DFT results

1. 2H-MoS₂ [P6₃/mmc, hexagonal], oxygen at the sulfur position paired with a hydrogen interstitial defect, 2H polytype, at the measured lattice, charge +1, atom: Mo with 1 O at 2.17 Å and 5 S at 2.39 to 2.40 Å, 2.2 Å from the defect: HSE06 ΔSCF on r2SCAN geometries (remark: such values missed their lab check, which had only other elements) Mo 3d XPS chemical shift relative to the defect-free host 0.66 eV
2. Mo(110)/a-Al₂O₃/Mo(110) stack with 6.2 extra O atoms per nm², Mo atom (bonded to 2 O at 2.10 to 2.28 Å, 1 N at 2.11 Å and 4 Mo at 2.77 to 3.27 Å; bonded to the added N; in the electrode's outer plane) at interstitial N (1.3 Å outside the electrode's outer plane) in a stack: r2SCAN ΔSCF (remark: atoms' shifts narrowly missed their lab check; one small model of the interface; the stack has a lower, rebuilt form; includes a wider rearrangement of the stack) defect-induced shift in the Mo 3d binding energy of the same atom 0.47 eV
3. h-BN on monolayer MoS2, Mo atom (bonded to 6 S at 2.39 Å; 3.1 Å into the monolayer MoS2 from the interface) in a stack: r2SCAN ΔSCF on HSE06+D3(BJ) geometries (remark: atoms' shifts narrowly missed their lab check; one small model of the interface) core-level Mo 3d binding-energy shift (relative to the mean line inside the monolayer MoS2) 0.00 eV
4. 4H-SiC, molybdenum at the silicon position, 4H polytype, charge +2, on the Si site with 4 C at 1.89 to 1.90 Å, atom: Mo with 4 C at 1.94 to 1.96 Å, part of the defect: r2SCAN ΔSCF (remark: such values missed their lab check, which had only other elements; less sure, as charge may have moved towards the hole) Mo 3d XPS chemical shift vs. interstitial Mo (q = 0) 4.42 eV, final-state relaxation contribution to the Mo 3d BE shift (reference: Mo interstitial at charge 0) -0.37 eV